DFT results

Rh1 Sn2 Y1 (No. 63) by DFT (r2SCAN) => number of electrons in occupied 4d states per Y atom 2.1, occupied Y 4d band center relative to the Fermi level -2.70 eV, number of electrons in occupied 4d states per Rh atom 8.5, occupied Rh 4d band center relative to the Fermi level -2.75 eV, number of electrons in occupied 5s states per Sn atom 1.3, occupied Sn 5s band center relative to the Fermi level -8.06 eV
Cr1 N2 Sr1 (No. 14) by DFT (r2SCAN) => nearest-neighbour Cr–N distance 1.79 angstrom, nearest-neighbour Sr–N distance 2.58 angstrom
Br1 Se1 Sr1 (No. 64) by r2SCAN+rVV10 => atomic volume 30 Å3/atom
V3PtN (Pm-3m) by DFT (r2SCAN) => elastic constant C11 451 GPa, elastic constant C12 113 GPa, elastic constant C44 131 GPa
Co1 F6 Fr2 Li1 (No. 12) by hybrid DFT (HSE06) => calculated E_g^dir 4.05 eV, calculated fundamental gap including spin–orbit effects 3.94 eV
Cr1 Mn2 Rh1 (No. 123) by DFT (r2SCAN) => net magnetization 1.2 μ_B/atom
Fe4 Ir4 Rh5 (No. 87) by DFT (r2SCAN) => atomic volume 14 Å3/atom
Al2 Ca2 Se5 (No. 164) by r2SCAN+rVV10 shifted to the HSE06 gap => calculated blueshift of the absorption onset from the bandgap 1.17 eV, direct absorption edge (α = 10 μm⁻¹) 3.93 eV, direct optical absorption coefficient α at λ = 589 nm 0.19 per μm, ideal solar cell efficiency for a 0.5 μm thick absorber with direct absorption only 8.1 %
Cd1 La1 Rb1 Se3 (No. 63) by r2SCAN+rVV10 => formation energy -1.6 eV atom⁻¹
Gd1 Mo1 O6 Sr2 (No. 14) by r2SCAN+U => absolute value of eQV_zz/h at the gadolinium nucleus 236 MHz, position of the highest-frequency peak in the gadolinium NQR spectrum 123 MHz, main component V_zz of the EFG tensor at Mo 7.83 ×10²¹ V/m², η_Q(Mo) 0.32, absolute value of eQV_zz/h at the molybdenum nucleus 4.16 MHz, position of the highest-frequency peak in the molybdenum NQR spectrum 1.23 MHz
Ag1 Al4 Cu3 Y2 (No. 115) by DFT (r2SCAN) => compression modulus 98 GPa
C8H6ClNO3 (No. 78) by r2SCAN+rVV10 => formation energy -0.2 eV atom⁻¹